Calculated properties

Formula & Symmetry & Case & Functional & Remark & Transition level above valence band (-1/-2) [eV] & Transition level below conduction band (-1/-2) [eV] & Transition level above valence band (-2/-3) [eV] & Transition level below conduction band (-2/-3) [eV] \\
\hline
quartz (O$_2$Si) & P3$_2$21, trigonal & As$_\text{i}$ & DD-RSH-CAM & a lower state may be missing; a charge may not be stable; the host's gap may be too wide; this method missed its lab check & 9.31 & 1.62 & 9.46 & 1.46 \\